{"compound": "In3O3(BO3)", "space_group": "R3", "method": "an optimally tuned hybrid (PBE-based, with a spin-orbit correction)", "min. direct gap minus Eg (optimally tuned hybrid DFT) [eV]": 0.00}